Formula, Case, Functional, Remark, "Integrated IR absorption intensity per cell, polarised along the surface normal [km/mol]"
(0001) face of beta-Si3N4 carrying 6.0 NH2 sites and 6.0 NH sites per nm², "band of the bend of NH bonded to two Si (mixed with the antisymmetric Si-N stretch of NH bonded to two Si; the higher in wavenumber of 2 such; one mode per cell) at the reacting site before the step N-H* + N-HfCl3* → (N)2HfCl2* + HCl (earlier: HfCl4 binds at N-H and loses Cl as HCl), 1.5 nm² cell", DFT (PBEsol), not checked against measurements, 7.6
Si(001)-(2×1):H surface (termination intact outside the sites involved), "band of the Ge-H stretch of GeH2 bonded to two Si (the higher in wavenumber of 2 such; one mode per cell) at the reacting site before the step Cl* + H* → HCl(g) (with one atom from each of two neighbouring top atoms that aren't dimerised (SiH-Cl and GeH-H); each site atom also has an outer H), 2.4 nm² cell", rev-vdW-DF2, not checked against measurements, 4.3
"hydroxylated α-cristobalite SiO2(101) (single silanols, 4.9 OH/nm²)", "band of the bend of OH bonded to Si (mixed with the Si-O stretch of OH bonded to Si; motion of the slab's own bonds; 5 modes per cell) at the reacting site after the step O-SiMe3* + Si2Cl6 → O-Si(SiCl3)Cl2* + SiMe3Cl (earlier: SiMe3(NMe2) binds at O-H and loses NMe2 as HNMe2; SiCl3 = trichlorosilyl), 1.6 nm² cell", DFT (PBEsol), not checked against measurements; the product may have lower forms, 290
hydroxylated monoclinic HfO2(-111) with terminal and bridging OH densities of 2.3 and 2.3 nm⁻² respectively, "band of the scissor of CH2 bonded to two C (one mode per cell) at the reacting site after the step O-H* + Ru(EtCp)(dmpd) → O-Ru(EtCp)* + Hdmpd (dmpd = 2,4-dimethylpentadienyl), 1.3 nm² cell", rev-vdW-DF2, not checked against measurements; the product may have lower forms, 1.0
uncovered (111) face of iridium, "band of the skeletal bend at N bonded to two C and two Ir (mixed with the skeletal bend at Ir bonded to 9 Ir and N; the 3rd highest in wavenumber of 3 such; one mode per cell) at the reacting site after the step Hf(NMe2)4 → Hf(NMe2)3* + NMe2*, 1.0 nm² cell", r2SCAN+rVV10, not checked against measurements; the product may have lower forms, 0.0
"(2×1)-O on Mo(110), 0.5 ML, threefold hollow adsorption", "band of the antisymmetric deformation of CH3 bonded to N (3 modes per cell) at the reacting site after the step SiMe3(NMe2) → SiMe3* + NMe2*, 1.1 nm² cell", DFT (PBEsol), not checked against measurements; the product may have lower forms, 0.4
amorphous InGaZnO4 with 6.9 OH/nm², "band of the twist of CH2 bonded to C and O (3 modes per cell) at the reacting site after the step O-H* + Si(OEt)4 → O-Si(OEt)3* + EtOH, 1.2 nm² cell", rev-vdW-DF2, "not checked against measurements; one small patch, and a learned potential made the glass; the product may have lower forms", 0.3
hydroxylated α-Al2O3(0001) surface with 15.3 bridging OH groups per nm², "band of the O-H stretch of hydrogen-bonded OH bonded to two Al and Ru (the lower in wavenumber of 2 such; one mode per cell) at the reacting site after the step O-H* + RuCp2 → O-Ru(C5H5)* + CpH, 1.4 nm² cell", rev-vdW-DF2, not checked against measurements; the product may have lower forms, 12
uncovered (0001) face of ruthenium, "band of the symmetric C-H stretch of CH2 bonded to C and Ru (one mode per cell) at the reacting site after the step Pt(MeCp)Me3 → C9H15Pt* + H* (Pt(MeCp)Me3 dissociates at a C-H bond of the ring's methyl), 1.0 nm² cell", DFT (PBEsol), not checked against measurements; the product may have lower forms, 0.7
bare Ta(110), "band of the bend of CH bonded to two C and two Ta (mixed with the C-C stretch of CH bonded to two C and Ta; the 5th highest in wavenumber of 9 such; 2 modes per cell) at the reacting site after the step RuCp2 → Ru(C5H5)* + C5H5*, 1.2 nm² cell", rev-vdW-DF2, not checked against measurements; the product may have lower forms, 1.7
OH-terminated wurtzite ZnO(0001) (5.6 bridging OH nm⁻²), "band of the bend of OH bonded to Hf and Zn (the higher in wavenumber of 2 such; one mode per cell) at the reacting site after the step O-H* + HfCl4 → O-HfCl3* + HCl, 1.1 nm² cell", r2SCAN+rVV10, not checked against measurements; the slab has an unscreened polarization field; the product may have lower forms, 25